Calculated properties

eta-AuSn4 [Ccce, #68]; PET-OMAD-S (machine-learned potential); ΔE_f -0.1 eV atom⁻¹ [experiment: AuSn4 (phase not stated): formation enthalpy = -9.25 kcal/mol, or -0.0802 eV/atom (298.15 K)]
In6AsPSb4 [P3m1], 2 + 2 superlattice; WC; ΔE_f -0.1 eV atom⁻¹
Al4SbAsBi2 [P-4m2, #115], 2 + 2 superlattice; r2SCAN+D3(BJ) (remark: doubtful: it includes the strain energy of another functional's geometry); ΔE_f -0.2 eV atom⁻¹
MnFeCo [I4mm, #107]; DFT (r2SCAN) (remark: doubtful: it includes the strain energy of another functional's geometry); ΔE_f 0.0 eV atom⁻¹
Ba3NBi [P63/mmc]; PBE+D4; ΔE_f -0.9 eV atom⁻¹
TaWMo2As2P2 [Pm, #6], 1 + 1 superlattice; DFT (PBE); ΔE_f -0.4 eV atom⁻¹
CdMg3Se2S2 [Pm, #6], 2 + 2 superlattice; DFT (PBEsol); ΔE_f -1.1 eV atom⁻¹
TiNbSiGe [Pmm2, #25]; DFT (r2SCAN) (remark: doubtful: it includes the strain energy of another functional's geometry); ΔE_f -0.4 eV atom⁻¹
Fe4MnPtPd2 [Pmmm], 1 + 1 superlattice; rSCAN (remark: doubtful: it includes the strain energy of another functional's geometry); ΔE_f -0.1 eV atom⁻¹
Cd2SSe [P63mc, #186]; r2SCAN+rVV10 (remark: doubtful: it includes the strain energy of another functional's geometry); ΔE_f -0.8 eV atom⁻¹
TiGeSi [F222, #22]; SevenNet-l3i5 (machine-learned potential); ΔE_f -0.5 eV atom⁻¹
ZrTaW [Imma]; DFT (PBEsol); ΔE_f 0.3 eV atom⁻¹
Au2CuPdIn3Sn [Pmm2, #25], 1 + 1 superlattice; DFT (PBEsol) (remark: doubtful: it includes the strain energy of another functional's geometry); ΔE_f -0.2 eV atom⁻¹
WN [P63/mmc]; PET-OMat-S (machine-learned potential); ΔE_f -0.3 eV atom⁻¹ [experiment: WN (phase not stated): formation enthalpy = -24 kJ/mol]
BaAgAs [P63/mmc, #194]; PBE+rVV10L; ΔE_f -0.8 eV atom⁻¹
TiTaSi4 [F222, #22]; WC (remark: doubtful: it includes the strain energy of another functional's geometry); ΔE_f -0.6 eV atom⁻¹
Sc2In [P63/mmc, #194]; AM05 (remark: doubtful: it includes the strain energy of another functional's geometry); ΔE_f -0.4 eV atom⁻¹
SnTiSe4 [I-4, #82]; SevenNet-0+D3(BJ) (machine-learned potential) (remark: doubtful: it relaxed to a cell whose proportions differ from the given one's by over 8%); ΔE_f -0.7 eV atom⁻¹
BaPd2As2 [C2/m, #12]; DFT (PBE); ΔE_f -0.8 eV atom⁻¹
VSnS4 [P-3m1, #164]; RPBE (remark: doubtful: it includes the strain energy of another functional's geometry); ΔE_f -0.4 eV atom⁻¹
NaAgCl2 [P4/mmm], 1 + 1 superlattice; DFT (PBE) (remark: doubtful: it includes the strain energy of another functional's geometry); ΔE_f -1.3 eV atom⁻¹
MgNb3 [Pm-3n, #223]; WC (remark: doubtful: it includes the strain energy of another functional's geometry); ΔE_f 0.3 eV atom⁻¹
W2ReMoSe8 [P-6m2, #187], 1 + 1 superlattice; PBE+D3(BJ); ΔE_f -0.5 eV atom⁻¹
HfSeTe, two-dimensional structure; PET-OMat-S (machine-learned potential) (remark: doubtful: it includes the strain energy of another functional's geometry); ΔE_f -1.1 eV atom⁻¹